Computed values

compound & space group & experiment & functional & result \\
\hline
GdRhSb2 & P4/nmm & - & PBE+U & maximum local spin moment 6.930 μB \\
RuNiAl2 & P4/mmm & - & r²SCAN & formation energy -0.7 eV per atom \\
AlB2-type scandium diboride & P6/mmm & band gap = 0 eV (a metal, no gap) & AM05 & calculated band gap 0.0 eV \\
RuRhAl & Pmmm & - & AM05 & DOS near E_F (about ±0.2 eV) 1.266 states/eV per atom; mean magnitude of the group velocity on the Fermi surface 2.995 10⁵ m/s; spin polarization near E_F -2.14 %; maximum local spin moment 0.344 μB \\